With HSE03, we obtain for the (010) facet of orthorhombic Ca$_2$CdSb$_2$ (#62) (9.2 Å thick film) a theoretical band gap of 0.99 eV.
Calculations on orthorhombic NbSnS$_3$Se (#46) with HSE06 hybrid DFT (remark: doubtful: it includes the strain energy of another functional's geometry) yield an energy of formation of -0.67 eV per atom.
With WC, we obtain for the (10$\bar{1}$1) facet of rhombohedral Y$_2$Pd$_4$Sn (#166) (11.6 Å thick film) a density of states within about 0.2 eV of the Fermi level of 0.538 states/eV per atom.
With PBEsol+DMFT, we obtain for orthorhombic Ni$_2$PtAg$_5$ (#65) a largest lasting moment of a d shell in the paramagnet of 0.691 μB, a largest instantaneous moment of a d shell of 1.025 μB and a mass enhancement of the quasiparticles of 3.181.
With vdW-DF-C09, we obtain for a neutral Mo vacancy (site 1 of 5) in WMo14Al (P4/mmm) (32-atom cell) a density of states within about 0.4 eV of the Fermi level of 0.755 states/eV per atom.
With HSE06 hybrid DFT, we obtain for Bi on the Sb site (BiSb) in trigonal SrBeSbH (#156) (site fraction 1/9) (remark: doubtful: it includes the strain energy of another functional's geometry) a substitution energy of 0.55 eV.
Calculations on a neutral potassium-on-rubidium antisite in Rb<sub>2</sub>K<sub>2</sub>OBr<sub>2</sub> (I4/mmm, tetragonal) (35-atom cell, chemical potentials of the pure elements) with DFT (PBEsol) yield a defect formation energy of 0.03 eV.
With HSE06 hybrid DFT, we obtain for HfTa4Ir5 (P4/mmm) a density of states within about 0.2 eV of the Fermi level of 0.600 states/eV per atom.
With r2SCAN meta-GGA, we obtain for a neutral Ge-on-Nb antisite defect (GeNb) in hexagonal niobium digermanide (NbGe$_2$) (#181) (cell size N$_{atoms}$ = 27) a density of states within about 0.4 eV of the Fermi level of 0.346 states/eV per atom.
With r2SCAN meta-GGA, we obtain for a neutral Zn-on-Ca antisite defect (ZnCa) (site 1 of 2) in orthorhombic Ca$_3$ZnO$_4$ (#31) (32-atom cell, μ$_i$ = μ$_i$(pure element)) a defect formation energy of 3.37 eV.
With DFT (PBEsol), we obtain for the (010) facet of orthorhombic VRh$_2$ (#62) (8.1 Å thick film) a density of states within about 0.2 eV of the Fermi level of 0.964 states/eV per atom.
With DFT-LDA, we obtain for Rh on the Si site (RhSi) in cubic SiN$_2$ (#205) (site fraction 1/16) a net spin moment of the cell of 0.977 μB and a largest spin moment on one atom of 0.412 μB.